{"compound": "low-density amorphous InGaZnO4 (5.24 g/cm³)", "system": "O atom (neighbours Zn at 1.84 Å (which has 4 O), In at 2.09 Å (5 O), In at 2.14 Å (5 O); 2.79 Å from the defect) at an O vacancy (charge +2; the missing O was bonded to 1 Ga and 3 Zn; nearest metals Zn at 1.8 Å, Ga at 2.0 Å, Zn at 2.8 Å, Zn at 2.8 Å and In at 3.5 Å), 1 eV broadening, energy scale calibrated to ZnO's measured peak", "method": "r²SCAN with half a core hole", "remark": "not checked against measurements; a learned potential made the glass; includes a lasting rearrangement of the glass", "O K-edge XAS peak cross-section (1st of 5 peaks) [Mb]": 1.00, "X-ray absorption cross-section σ at the 2nd of 5 O K-edge peaks [Mb]": 0.97, "oxygen K-edge X-ray absorption cross section at peak 3 of 5 [Mb]": 0.80, "σ_abs at the 4th of 5 O K-edge maxima [Mb]": 0.67, "σ_abs at the 5th of 5 O K-edge maxima [Mb]": 0.52}